Compound	Symmetry	System	Theory	Remark	Density of states within about 0.2 eV of the Fermi energy [states/eV per atom]
Ba2TiNbO6	P4/mmm	on the lattice of Sr2TiNbO6	LDA	-	0.185
InGa2AlSe6	R3	-3% uniaxial strain along [0001]	PW91	doubtful: the k-mesh, or the interpolation on it, may be too coarse	0.013